Calculations on the reaction Y-O-H* + ZnEt2 → Y-O-ZnEt* + C2H6 (next cycle's ligand exchange; following O-H* + YCp3 → O-Y(C5H5)2* + CpH and then O-Y(C5H5)2* + H2O → O-Y(C5H5)(OH)* + CpH and then O-Y(C5H5)(OH)* + H2O → O-Y(OH)2* + CpH; the grafted Y is bonded to three O and one OH of the surface) on OH-terminated α-cristobalite SiO<sub>2</sub>(101) with 4.9 OH nm⁻² as single silanols (calculated in a cell of 1.63 square nanometers) with r²SCAN+rVV10 (remark: not checked against measurements; a surface group had already gained or lost an atom, unlike in the equation; the reference surface relaxed to a lower form; the starting fragment isn't quite the equation's) yield an adsorption energy before reaction (negative if bound) of -1.13 eV, a reaction energy (from the separated reactants to the separated products) of -1.12 eV, a reaction energy (from the separated reactants to the adsorbed products, before desorption) of -1.46 eV and a desorption energy of the gaseous product of 0.34 eV.